formula, space group, system, method, remark, result, experimental value
ordered Bi₂Te₁.₅Se₁.₅, -, "ultrathin sheet, ε_biax = +2.25% in plane", WC, -, hole mass (harmonic mean over directions) 2.325 m_e, -
SnGe₂Si₃N₈, C2, +2% isotropic strain within the (001) plane, WC, doubtful, hole mass (harmonic mean over directions) 1.354 m_e, -
Sn₃TiS₈, -, "ultrathin sheet, same cell size and shape as ZrSn₃S₈", PBEsol, -, electron affinity 6.03 eV, -
ordered AlP₀.₅Sb₀.₅, R3m, -, r²SCAN+D3(BJ), -, calculated band gap 0.81 eV, -
CoCuIn2, P-6m2, at 12 GPa, SCAN, -, calculated band gap 0.00 eV, -
Ga₂Mo₂HfSc, Amm2, -, PET-OMAD-S (machine-learned potential), -, lowest optical phonon at the zone centre (negative if imaginary) 69.79 cm⁻¹, -
Sn₃TiS₄Se₄, C2/m, "uniaxial ε_[001] = +2.4%, ε⊥ = 0", PBEsol, -, "energy relative to the unstrained cell 2.734 meV/atom; uniaxial stress, positive in tension 1.812 GPa", -
Ga₂Au₂SSe₃, P3m1, -, PBE+D3(BJ), -, density 6.877 g/cm³; mean distance to the nearest neighbour 2.467 Å; lattice constant a 4.018 Å; lattice constant c 13.86 Å; mean distance from the Au site to its 4 nearest neighbours 2.431 Å, -
TaSbO₅, I4mm, -, PW91, doubtful, hole mass (harmonic mean over directions) 1.537 m_e, -
CaLiP, P-62m, +2% isotropic strain within the (0001) plane, PBEsol, -, strain normal to the (0001) plane -0.868 %, -
BaPbSn2O6, Pmm2, at 16 GPa, PBE+D3(BJ), -, volume 13.2 Å³/atom, -
Li2TaVO6, R3, +3% uniaxial strain along [0001], PBE, -, volume 10.5 Å³/atom, -
Hg₄SSeTe₂, P3m1, -, LDA, doubtful: it includes the strain energy of another functional's geometry, energy of formation -0.16 eV/atom, -
GeZrN₂, P-6m2, -, PBE, doubtful, density of states within about 0.2 eV of the Fermi level 0.262 states/eV per atom; mean Fermi velocity 2.562 10⁵ m/s, -
SnIn, Pm-3m, -, PBE, -, density of states within about 0.2 eV of the Fermi level 0.549 states/eV per atom; mean Fermi velocity 12.62 10⁵ m/s, -
ordered Ge₀.₅Si₀.₅O₂, Cmmm, -, GW (G₀W₀@PBE), -, calculated band gap 5.17 eV, -
PTaSi₂, R3m, at a pressure of 8 GPa, PBE, -, density of states within about 0.2 eV of the Fermi level 0.322 states/eV per atom; mean Fermi velocity 7.098 10⁵ m/s, -
SnCSi₂O₈, P3, -, PBE, -, energy of formation -1.95 eV/atom, -
LuZn3PAs2, P-6m2, -0.5% uniaxial strain along [0001], PBEsol+U, doubtful, hole mass (harmonic mean over directions) 0.278 m_e, -
La3Ti2N3O4, I-4m2, -, LAK, -, mean electron mass 0.54 m_e, -
ordered Na₀.₇₅Li₀.₂₅I, P-43m, -, PBEsol, -, lattice constant a 6.876 Å; density 2.981 g/cm³; mean distance to the nearest neighbour 2.875 Å, -
Al₂RhTi, Pmc2₁, -, PBEsol, -, density 5.837 g/cm³; mean distance to the nearest neighbour 2.620 Å; lattice constant a 4.336 Å; lattice constant b 5.367 Å; lattice constant c 5.006 Å; mean distance from the Rh site to its 12 nearest neighbours 2.768 Å, -
W₃NbS₇Se, Pm, [010] axis strained uniaxially by -0.75%, vdW-DF2, doubtful, density of states within about 0.4 eV of the Fermi level 0.237 states/eV per atom, -
ordered Sn₀.₁₂₅Si₀.₃₇₅Ge₀.₅, Cm, +1.6% isotropic strain within the (001) plane, PBE, -, volume 24.3 Å³/atom, -
Al₂Ga₃P₂Sb₃, Cm, -, r²SCAN+rVV10, -, calculated smallest direct gap 0.708 eV, -
14H-silicon carbide, -, "biaxially strained by +1.5% in the (10-10) plane, cell otherwise fixed", PBE+D3, -, mean electron mass 0.47 m_e, unstrained SiC (phase not stated): electron mass 0.6 m_e (mean value)
Al₂Mg₃N₄, C2/c, -, LDA, doubtful, hole mass (harmonic mean over directions) 1.496 m_e, -
galena (lead sulfide), Fm-3m, -, PBE, -, bulk modulus 53 GPa, "bulk modulus 62 GPa (cubic, polycrystal, 293 K)"
ordered Sc₀.₅In₀.₅N, R-3m, -, PET-OMAD-S+D3(BJ) (machine-learned potential), -, volume 11.6 Å³/atom, -
Pb2FeNbO6, P4/mmm, -1.5% biaxial strain in the (100) plane, PBEsol, -, volume 12.1 Å³/atom, -
TiOHCl, Pmm2, +1.6% biaxial strain in the (001) plane, LDA, -, density of states within about 0.2 eV of the Fermi level 0.616 states/eV per atom; mean Fermi velocity 1.731 10⁵ m/s; spin polarisation near the Fermi level -17.87 %; largest spin moment on one atom 0.160 μB, -
ordered In₀.₅Ga₀.₅N, P3m1, -, PBE, without LO-TO splitting, top optical phonon 619 cm-1, -